Computed values

* substitutional Pt on the Ti site in amorphous Ti35Al15N50, averaged over sites: RPBE on r2SCAN geometries (remark: not checked against measurements; a learned potential made the glass; sites were chosen for an easy hop of the host's atom) migration barrier into a neighboring Ti vacancy 1.05 eV
* Re on Ti's site in amorphous Ti35Al15N50, mean over sites: RPBE on r2SCAN geometries (remark: not checked against measurements; a learned potential made the glass; some hops don't start from their lowest state; sites were chosen for an easy hop of the host's atom) migration barrier into a neighboring Ti vacancy 0.71 eV
* substitutional Zn on the Ti site in amorphous TiB2, averaged over sites: RPBE on r2SCAN geometries (remark: not checked against measurements; a learned potential made the glass; sites were chosen for an easy hop of the host's atom) migration barrier into a neighboring Ti vacancy 0.61 eV